r²SCAN run on rhombohedral Ca2AuN [R3m, No. 160] finished: splitting of the top two valence bands = 0.00 eV
r²SCAN run on orthorhombic CaMgO2 [Pnma, No. 62] finished: splitting of the top two valence bands = 0.00 eV
r²SCAN run on monoclinic La3Y13O24 [C2, No. 5] finished: splitting of the top two valence bands = 0.07 eV
r²SCAN run on MgP4 [P41212] finished: splitting of the top two valence bands = 0.00 eV
r²SCAN run on tetragonal Al2TeS4 [I4/m, No. 87] finished: splitting of the top two valence bands = 1.15 eV
r2SCAN+rVV10 run on monoclinic BaYGaS4 [P2_1/m, No. 11] finished: splitting of the top two valence bands = 0.31 eV
r2SCAN+rVV10 run on monoclinic C11H12F3NO2 [P2_1, No. 4] finished: splitting of the top two valence bands = 0.00 eV
r2SCAN+rVV10 run on GaS [P-6m2] finished: splitting of the top two valence bands = 1.04 eV